Simulation summary

We ran rev-vdW-DF2//r2SCAN+rVV10 on the reaction O-H* + WF6 → O-WF5* + HF at a full inhibitor layer of bis(dimethylamino)dimethylsilane (bound by SiMe2(NMe2)2 + H* → SiC4H12N* + C2H7N; 2.1 per nm²) on amorphous SiO2 with 4.1 OH per nm² (1.45 nm² cell) (remark: not checked against measurements; one patch of a glass that a learned potential made; the slab has a lower form) and found that its apparent activation energy relative to the separated reactants is 1.02 eV, its Ea from the adsorbed state is 1.38 eV, its shift of the transition-state energy by the inhibitor, inhibited less uninhibited surface, each at its best site is 0.82 eV, its E(adsorbed products) − E(separated reactants) is 0.38 eV and its overall energy change of reaction from isolated reactants to isolated products is 0.42 eV.